Simulation summary

| Crystal | System | Method | Remark | Result |
|---|---|---|---|---|
| OH-terminated SiO2(101) (α-cristobalite, single silanols, 4.9 OH nm⁻²) | etch step (*O)Si(OH)3 + H3PO4(g) → *OH + Si(OH)3(OPO(OH)2)(g) (H3PO4 breaking the last Si-O back bond; once the site has reacted with 2 H2O), 1.63 nm² cell | transition-state theory on HSE06-D3(BJ)//r²SCAN+rVV10 with a CCSD(T) cluster correction | r2SCAN+rVV10 missed its lab check on barriers | log10 of the rate of crossing the barrier in s⁻¹ (from the gas at 1 Torr, per free site, 250 °C) -7.8; log10 of the rate of crossing the barrier in s⁻¹ (from the gas at 1 Torr, per free site, 600 °C) -5.0; log10 of the rate constant of crossing the barrier in s⁻¹ (from the adsorbed state, 25 °C) -21.5; log10 of the rate constant of crossing the barrier in s⁻¹ (from the adsorbed state, 250 °C) -7.1; log10 of the rate constant of crossing the barrier in s⁻¹ (from the adsorbed state, 600 °C) 0.6 |
| a-InGaZnO4 at a low density of 5.24 g/cm³ | Zn atom (bonded to 4 O; 2.69 Å from the defect) at interstitial H (charge +1; as a hydroxyl; nearest metals Ga at 2.4 Å, Zn at 2.7 Å, Zn at 2.9 Å, Zn at 2.9 Å and Ga at 3.1 Å) | HSE06 on r²SCAN geometries | such values missed their lab check; a learned potential made the glass | quadrupole coupling C_Q of ⁶⁷Zn 31.2 MHz |